Simulation summary

Crystal	Symmetry	measured	Theory	Result
tetragonal YbCoIn₅	P4/mmm, No. 123	-	DFT (r2SCAN)	nearest neighbours (Co–In) 2.70 Å; nearest neighbours (In–In) 2.90 Å; nearest neighbours (Yb–In) 3.21 Å
tetragonal BTO	-	electron mass 6.5 m_e (n-type)	DFT (r2SCAN)	mean electron mass 0.72 electron masses
rhombohedral K₂LiAsI₆	R3̄, No. 148	-	r2SCAN+rVV10	nearest neighbours (As–I) 2.87 Å; nearest neighbours (Li–I) 2.97 Å; nearest neighbours (K–I) 3.45 Å
monoclinic Y₂Mn₂B₂C	C2/m, No. 12	-	DFT (r2SCAN)	electrons per atom (filled shells, Y 4d) 2.0; electrons per atom (filled shells, Mn 3d) 5.7; band centre from the Fermi level (filled shells, Mn 3d) -2.62 eV; electrons per atom (filled shells, B 2p) 2.6; band centre from the Fermi level (filled shells, B 2p) -2.58 eV; electrons per atom (filled shells, C 2p) 3.3